DFT results

scalar-relativistic CCSD(T) gives a single gas-phase pair of neutral Ar and Ru atoms (lowest-energy state found, zero impact parameter, as a function of c.m. collision energy) (remark: not checked against measurements) a r_min at 3 eV of 1.890 Å, a r_min at 10 eV of 1.594 Å, a r_min at 30 eV of 1.318 Å, a r_min at 100 eV of 1.031 Å, a r_min at 300 eV of 0.802 Å and a r_min at 1000 eV of 0.563 Å.